Simulation summary

SrO in Pm-3m by G0W0@r2SCAN -> computed G0W0 band gap 5.06 eV [experimental value: SrO (phase not stated): band gap 5.7 eV (indirect, approximate)]
triclinic Li6Nb5WOF35 in P1, No. 1 by G0W0@r2SCAN -> computed G0W0 band gap 7.70 eV
monoclinic K2NaBiO4 in P2/c, No. 13, atoms: as cut, against: water by G0W0@r2SCAN -> computed G0W0 band gap 3.27 eV
monoclinic Ti9W2O24 in C2, No. 5 by G0W0@r2SCAN -> computed G0W0 band gap 2.59 eV
tetragonal CsAl3Sb2Te2 in P42/mmc, No. 131 by G0W0@r2SCAN -> computed G0W0 band gap 2.21 eV
BaSr(O2)2 in C2/m by G0W0@r2SCAN -> computed G0W0 band gap 5.20 eV
monoclinic Ba2BeSiO2N2 in C2, No. 5 by G0W0@r2SCAN -> computed G0W0 band gap 4.76 eV
triclinic BiZn7O3F13 in P-1, No. 2 by G0W0@r2SCAN -> computed G0W0 band gap 2.85 eV
rhombohedral Na12CaO7 in R-3, No. 148 by G0W0@r2SCAN -> computed G0W0 band gap 3.98 eV
monoclinic KNaAl2Te2S2 in C2/c, No. 15 by G0W0@r2SCAN -> computed G0W0 band gap 4.25 eV
rhombohedral Li2TiCl6 in R-3, No. 148 by G0W0@r2SCAN -> computed G0W0 band gap 4.42 eV
monoclinic NbReO6 in P21/m, No. 11 by G0W0@r2SCAN -> computed G0W0 band gap 2.36 eV
TlLa2SbO6 in P21/c by G0W0@r2SCAN -> computed G0W0 band gap 4.74 eV
rhombohedral calcium orthotellurate in R-3, No. 148 by G0W0@r2SCAN -> computed G0W0 band gap 6.04 eV
tetragonal Cd7Zn2S8Cl2 in P-4m2, No. 115 by G0W0@r2SCAN -> computed G0W0 band gap 2.76 eV
rhombohedral Sr6PbZr(BO3)6 in R-3, No. 148 by G0W0@r2SCAN -> computed G0W0 band gap 6.39 eV
triclinic Sr4Bi2ScAlO12 in P-1, No. 2, against: water by G0W0@r2SCAN -> computed G0W0 band gap 3.60 eV
trirutile magnesium bismuthate by G0W0@r2SCAN -> computed G0W0 band gap 1.15 eV [experimental value: optical gap 1.8 eV (diffuse reflectance)]
trigonal Cs2Ba2SrO4 in P3m1, No. 156 by G0W0@r2SCAN -> computed G0W0 band gap 2.95 eV
orthorhombic Al4Ge3Sb4SiO24 in Pmm2, No. 25 by G0W0@r2SCAN -> computed G0W0 band gap 4.88 eV
tetragonal tricalcium silicate in P4/ncc, No. 130 by G0W0@r2SCAN -> computed G0W0 band gap 6.70 eV
trigonal In2Ga2O3(AsO4)2 in P321, No. 150 by G0W0@r2SCAN -> computed G0W0 band gap 3.52 eV
Fr2O in R-3m by G0W0@r2SCAN -> computed G0W0 band gap 1.75 eV
4H-SiC in P63mc by G0W0@r2SCAN -> computed G0W0 band gap 3.47 eV [experimental value: band gap 3.28 eV (4H)]
monoclinic Cd4(OH)S3Cl in P21/m, No. 11 by G0W0@r2SCAN -> computed G0W0 band gap 2.73 eV
trigonal K2Ge(PO4)2 in P-3, No. 147 by G0W0@r2SCAN -> computed G0W0 band gap 7.91 eV
monoclinic Sr3Si2O7 in P21/c, No. 14 by G0W0@r2SCAN -> computed G0W0 band gap 7.05 eV
tetragonal Nb4SbO8(PO4)3 in P-4, No. 81 by G0W0@r2SCAN -> computed G0W0 band gap 4.94 eV
CsCl-type barium telluride by G0W0@r2SCAN -> computed G0W0 band gap 1.95 eV
PbTi2O6 in C2/m by G0W0@r2SCAN -> computed G0W0 band gap 2.28 eV
monoclinic GeSiS3 in P21/c, No. 14 by G0W0@r2SCAN -> computed G0W0 band gap 3.31 eV
Cs3CaMgZnAs3 in Aem2 by G0W0@r2SCAN -> computed G0W0 band gap 2.13 eV